First-principles data

1. hydrogenated amorphous silicon nitride (SiN:H) with 20% H (modelled as Si44N62H26), reaction Si-H + CH3OH → Si-OCH3 + H2 of one molecule with one Si-H bond, at one 1.47 Å bond picked as typical, with the attacked Si bonded to H at 1.47, N at 1.69, N at 1.70 and N at 1.71 Å, and the leaving H to 1 Si: r2SCAN on r2SCAN+rVV10 geometries (remark: barely checked against measurements; the glass is a bond-switching model; probably about 0.2 eV too low, to judge by coupled cluster on molecules) transition-state energy relative to the gas-phase molecule and pristine glass 2.23 eV, barrier to reaction from the molecule's energetically most favourable state beside the bond 2.77 eV
2. adsorbate-free amorphous InGaZnO$_4$, etch step (*F)2(*O)2(*OH)GaF → the surface without it + GaF3(g) (GaF3 leaving; once the site has reacted with 3 HF), simulation cell with a 1.16 nm² cross-section parallel to the surface: rev-vdW-DF2//r2SCAN+rVV10 (remark: not checked against measurements; one patch of a glass that a learned potential made; other bonds change too; the products lie above the transition state; the saddle covers only part of the step; the saddle may be that of another motion) E$_a$ 1.10 eV, overall barrier including desorption (largest rise from any state to a later one) 3.09 eV
3. Sc in place of one Si atom 6.1 Å below the Si-terminated CoSi2(111) surface: rev-vdW-DF2 (remark: this method missed its lab check on pure metals; the thin clean slab is slightly more stable with its upper planes slid) energy to replace one silicon atom with scandium using the elemental solids as reservoirs 0.27 eV
4. methylated silica glass (SiCOH) with three Si atoms for every two methyl groups (simulation cell Si$_{27}$C$_{18}$O$_{45}$H$_{54}$), reaction Si-CH3 + HF → Si-F + CH4 of one molecule with one Si-CH3 bond, attack at the Si of one SiO3C1 unit, 1.84 Å bond taken as typical, leaving C attached to 3 H and 1 Si at 110°, 111° and 111° to this bond: transition-state theory on r2SCAN+rVV10 (remark: not checked against measurements; the glass is a bond-switching model; no tunnelling or back reaction) common logarithm of the preexponential factor A in s⁻¹ (T = 900 °C, zero-point contribution included) 12.4
5. (001) face of silicon (2×1 structure, rest of the surface covered with H), gain peak (mostly the Ge-H stretch of GeH bonded to Ge and two Si) in the infrared difference spectrum (after less before, reacting groups only, field normal to the surface, 20 cm-1 line width) of the step SiH4(g) → SiH3* + H* (at the two atoms of one dimer (bare Ge and bare Ge)), cell covering 2.4 square nanometres: r2SCAN+rVV10 (remark: the product may have lower forms) harmonic wavenumber 2059 cm⁻¹
6. extra gallium atom in amorphous SiOₓ where x = 1.5, q = +1, mean over supercells: DFT-r2SCAN (remark: not checked against measurements; the glass is a bond-switching model) effective migration barrier over 10 Å, measured from the lowest site 0.88 eV
7. SiCl4 adsorbed on GaN(0001), with NH2 on three in four of the top Ga atoms and NH3 on the rest, coverage 0.95 per nm², intact: r2SCAN+rVV10 (remark: the slab has an unscreened polarization field; at best metastable, as a reacted form is lower in r2SCAN+rVV10) distortion energy of the surface on adsorption 0.00 eV, ΔE$_{def}$ of the adsorbate 0.00 eV, interaction energy between the deformed adsorbate and the deformed surface -0.41 eV, E$_{ads}$,nl (nonlocal dispersion part of the adsorption energy) -0.28 eV, zero-point vibrational energy difference upon adsorption 0.01 eV, top harmonic vibrational wavenumber of the adsorbate 619 cm⁻¹
8. h-BN-like GaN with 8.33% Lu substitution on the cation sublattice, layers constrained to be planar, relaxed lattice parameters and positions (zero stress), one Ga$_{44}$Lu$_4$N$_{48}$ SQS, no configurational averaging: HSE06 on r2SCAN+rVV10 geometries (remark: not checked against measurements) ΔE$_v$ relative to wurtzite (anion alignment) 0.64 eV, conduction-band offset relative to the wurtzite phase, aligned at the anions -0.02 eV
9. amorphous mixed oxide of indium, gallium and zinc in the atomic proportions 4:2:3, Zn atom (bonded to 5 O; 3.33 Å from the defect) at an O vacancy holding one H (charge -1; as H on metal; the missing O was bonded to 2 In and 1 Zn; nearest metals In at 1.7 Å, In at 2.1 Å, Zn at 2.1 Å, In at 3.4 Å and In at 3.5 Å): DFT-r2SCAN (remark: such values missed their lab check; a learned potential made the glass; metals trap two of the electrons, and in HSE06 such forms are almost never as stable as charge +1) electric quadrupole interaction constant C_Q(⁶⁷Zn) 20.2 MHz, electric field gradient asymmetry parameter 0.38
10. reaction (MeCp)* → cyclo[C(CH2)CHCHCHCH]* + H* on Pt(111): rev-vdW-DF2 (remark: this method missed its lab check) transition-state energy relative to the adsorbed reactant 0.77 eV
11. free-standing HfO$_2$ slab (parent phase: polar orthorhombic Pca21, orientation: (011), cation layers: 8), bulk P along [001], H$_2$O surface density of 3 per 37 Å² on each of the two faces: r2SCAN+rVV10 (remark: not checked against measurements) E(parent bulk) − E(monoclinic P21/c bulk) 44.8 meV per cation
12. SiC in P63mc, C vacancy at the C core of the basal 30° Shockley partial, 4H polytype, Burgers vector 1/3⟨1-100⟩, line along ⟨11-20⟩, glide plane (0001), core structure: glide set, with its core atoms paired along the line, one defect per 12.3 Å of line: HSE06 on r2SCAN geometries (remark: the same calculation in r2SCAN missed its lab check in Si) dislocation binding energy with the Fermi level at the middle of the band gap, positive if attractive, defect charge +2 in the bulk and 0 at the dislocation core 3.29 eV, E$_b$ to the dislocation (q = +1, E$_b$ > 0 attractive) 3.08 eV, E$_b$ to the dislocation (q = 0, E$_b$ > 0 attractive) 3.55 eV